Within r2SCAN meta-GGA, cubic InCaLi₂ [Fm3̄m, No. 225] is found to have an average volume per atom of 22.1 A^3/atom.
tetragonal CuFeGe₄ [I4/mcm, No. 140] was studied in r2SCAN meta-GGA, where its average volume per atom equals 14.8 A^3/atom.
monoclinic ordered K₀.₅Na₀.₅MnF₃ [Cm, No. 8] was studied in r²SCAN+U, where its average volume per atom equals 13.8 A^3/atom.
monoclinic Ni₄Hf₃Sc [Pm, No. 6] was studied in r2SCAN meta-GGA, where its average volume per atom equals 16.1 A^3/atom.
Within r2SCAN meta-GGA, orthorhombic Ta₄CaN₆ [Cmcm, No. 63] is found to have an average volume per atom of 11.4 A^3/atom.
Within r2SCAN meta-GGA, orthorhombic InPtLa [Pnma, No. 62] is found to have an average volume per atom of 23.9 A^3/atom.
Within r2SCAN meta-GGA, orthorhombic AlZrHfSc [Pmmm, No. 47] is found to have an average volume per atom of 20.7 A^3/atom.
SrPd2GeSi [P4/nmm] was studied in r2SCAN meta-GGA, where its average volume per atom equals 19.1 A^3/atom.